Q: What does r2SCAN's harmonic phonons, and in part a learned potential's expansion of a structure that it relaxed and DFT didn't give for GaAlO3 [R3c]?
A: The zero-point renormalization of the band gap (r2SCAN phonons) is -640 meV, the ΔEg(300 K) vs. the clamped-nuclei gap (r²SCAN phonons) is -747 meV and the rate of band-gap change with temperature around 300 K, using r2SCAN lattice dynamics is -0.775 meV/K.